formula  space group  system  functional  remark  result
YSc2InN4  P2/m  +1.5% shear strain between [100] and [010]  DFT (PBEsol)  -  total energy per atom referenced to zero strain 1.117 meV per atom; σ_shear 1.954 GPa
ZnHgMgTe3  P3m1  (0001)-plane biaxial strain: -4.5%, cell clamped out of plane  DFT (PBE)  -  total energy per atom referenced to zero strain 39.85 meV per atom; mean in-plane stress (negative in compression) -4.602 GPa
3R-WS2  R3m  (10-10) plane strained biaxially by +2%  SevenNet-l3i5+D3(BJ) (machine-learned potential)  -  total energy per atom referenced to zero strain 4.856 meV per atom; mean in-plane stress (negative in compression) 2.143 GPa
MoS2  -  sheet, strained +0.5% along both in-plane axes  DFT (PBE)  -  total energy per atom referenced to zero strain 0.669 meV per atom; mean in-plane stress (σxx + σyy)/2 (negative in compression) 0.809 N/m
monoclinic NbAlO4  -  (100) plane strained biaxially by +3%  DFT (PBE)  -  total energy per atom referenced to zero strain 19.18 meV per atom; mean in-plane stress (negative in compression) 8.237 GPa
ordered In0.25Ga0.75Te  P3m1  under uniaxial strain of +0.75% in the [1-100] direction  rVV10  -  total energy per atom referenced to zero strain 0.290 meV per atom; stress along the uniaxial loading direction (positive for tension) 0.382 GPa
FeCrB8  P2/m  (001) plane strained biaxially by +1.2%  DFT (PBEsol)  -  total energy per atom referenced to zero strain 3.650 meV per atom; mean in-plane stress (negative in compression) 7.162 GPa
Y2GeSiO7  Cm  (010) plane strained biaxially by +1.5%  DFT (PBE)  -  total energy per atom referenced to zero strain 3.790 meV per atom; mean in-plane stress (negative in compression) 3.079 GPa
SnZnLi2S4  I-42m  uniaxial [100] strain of +1.5%, laterally clamped  DFT-LDA  -  total energy per atom referenced to zero strain 0.989 meV per atom; stress along the uniaxial loading direction (positive for tension) 1.042 GPa
rhombohedral Sb  R-3m  +0.75% biaxial strain in the (11-20) plane  PET-MAD-S 1.6 (machine-learned potential)  -  total energy per atom referenced to zero strain 0.615 meV per atom; mean in-plane stress (negative in compression) 0.448 GPa
HgSnCO  R3m  +3.6% shear strain between [1-100] and [0001]  WC  -  total energy per atom referenced to zero strain 2.278 meV per atom; σ_shear 1.223 GPa
4H-Ge  -  (10-10)-plane biaxial strain: +2.25%, cell clamped out of plane  DFT (PBEsol)  -  total energy per atom referenced to zero strain 11.89 meV per atom; mean in-plane stress (negative in compression) 3.509 GPa
Co3Rh  P21/m  (100)-plane biaxial strain: -4.5%, cell clamped out of plane  SevenNet-l3i5 (machine-learned potential)  -  total energy per atom referenced to zero strain 79.65 meV per atom; mean in-plane stress (negative in compression) -26.39 GPa
AlGa2As3  P-4m2  (110) plane strained biaxially by +3%  PET-MAD-S 1.6 (machine-learned potential)  -  total energy per atom referenced to zero strain 12.98 meV per atom; mean in-plane stress (negative in compression) 2.968 GPa
CaFCl  P63/mmc  under uniaxial strain of +1.5% in the [1-100] direction  PET-OMAD-S (machine-learned potential)  -  total energy per atom referenced to zero strain 0.769 meV per atom; stress along the uniaxial loading direction (positive for tension) 0.899 GPa
Ge2SbAlSe5  P3m1  (0001) plane strained biaxially by -0.8%  rev-vdW-DF2  -  total energy per atom referenced to zero strain 1.069 meV per atom; mean in-plane stress (negative in compression) -0.892 GPa
V4CN3  P3m1  uniaxial [11-20] strain of -2.25%, laterally clamped  MACE-MPA-0 (machine-learned potential)  doubtful: it relaxed to a cell whose proportions differ from the given one's by over 8%  total energy per atom referenced to zero strain 3.687 meV per atom; stress along the uniaxial loading direction (positive for tension) -4.942 GPa
SrPbGeO4  P212121  +0.75% biaxial strain in the (010) plane  PET-MAD-S 1.6 (machine-learned potential)  -  total energy per atom referenced to zero strain 0.785 meV per atom; mean in-plane stress (negative in compression) 1.060 GPa
SnAl2Ga2O8  C2/m  under uniaxial strain of +3% in the [001] direction  DFT (PBE)  -  total energy per atom referenced to zero strain 6.843 meV per atom; stress along the uniaxial loading direction (positive for tension) 6.615 GPa
AlGaPSb  R3m  (10-10) plane strained biaxially by -3%  PET-OMat-S (machine-learned potential)  -  total energy per atom referenced to zero strain 18.36 meV per atom; mean in-plane stress (negative in compression) -3.965 GPa
ordered MoSe0.5Te1.5  Imm2  (010) plane strained biaxially by -1%  DFT-LDA  -  total energy per atom referenced to zero strain 2.665 meV per atom; mean in-plane stress (negative in compression) -1.859 GPa
KNaGeF6  F-43m  -1.5% biaxial strain in the (001) plane  PET-MAD-S 1.6+D3(BJ) (machine-learned potential)  -  total energy per atom referenced to zero strain 2.136 meV per atom; mean in-plane stress (negative in compression) -1.682 GPa
GaAlP2  R3m  -3% biaxial strain in the (0001) plane  SevenNet-0 (machine-learned potential)  -  total energy per atom referenced to zero strain 17.96 meV per atom; mean in-plane stress (negative in compression) -4.754 GPa
Sn2Cu3Ni3  Amm2  (001) plane strained biaxially by +2.4%  MACE-MPA-0 (machine-learned potential)  -  total energy per atom referenced to zero strain 8.753 meV per atom; mean in-plane stress (negative in compression) 4.114 GPa
ordered Ga0.5Al0.5As  R3m  (0001)-plane biaxial strain: -2.4%, cell clamped out of plane  DFT (PBEsol)  -  total energy per atom referenced to zero strain 15.70 meV per atom; mean in-plane stress (negative in compression) -4.747 GPa
TiHfS2Se2  -  sheet, uniaxially strained by +1.5% along a shortest lattice vector  PET-OMAD-S (machine-learned potential)  -  total energy per atom referenced to zero strain 1.643 meV per atom; uniaxial membrane stress (negative in compression) 0.961 N/m
Co7Cu  P4/mmm  (001)-plane biaxial strain: -1.5%, cell clamped out of plane  MEAM (force field)  -  total energy per atom referenced to zero strain 6.872 meV per atom; mean in-plane stress (negative in compression) -6.791 GPa
ceria (CeO2)  Fm-3m  +0.5% biaxial strain in the (001) plane  PET-OMat-S+D3(BJ) (machine-learned potential)  -  total energy per atom referenced to zero strain 0.771 meV per atom; mean in-plane stress (negative in compression) 1.865 GPa
YCI  -  sheet, uniaxially strained by +0.75% along a shortest lattice vector  PET-OMat-S (machine-learned potential)  -  total energy per atom referenced to zero strain 0.352 meV per atom; uniaxial membrane stress (negative in compression) 0.660 N/m
ordered CdSe0.25Te0.75  R3m  (10-10) plane strained biaxially by +3%  optB88-vdW  -  total energy per atom referenced to zero strain 10.22 meV per atom; mean in-plane stress (negative in compression) 1.536 GPa
α-Si3N4  P31c  +5.4% shear strain between [0001] and [1-100]  SevenNet-0 (machine-learned potential)  -  total energy per atom referenced to zero strain 11.23 meV per atom; σ_shear 6.249 GPa
AlGaIn2O6  R3  uniaxial [0001] strain of +2.25%, laterally clamped  MACE-MPA-0 (machine-learned potential)  -  total energy per atom referenced to zero strain 5.079 meV per atom; stress along the uniaxial loading direction (positive for tension) 6.372 GPa